## C interstitial near the SiO2/4H-SiC(11-20) interface, host: amorphous SiO2, depth from interface 2: 2.5 Å, coordination at charge +2: 2 O + 1 Si, at charge -2: 2 O + 1 Si
HSE06 results
remark: one site in one model; includes a wider rearrangement of the stack; its rebonding leaves an atom further out short of a bond; the defect moves or rebonds away from this site; this method missed its lab check
U_eff (q = 0): 1.92 eV